r2SCAN+rVV10 run on C13H9NO5 (P-1) finished: N 2p PDOS per atom integrated over occupied states = 3.4, nitrogen 2p band centre (filled states only, valence band top at zero) = -6.10 eV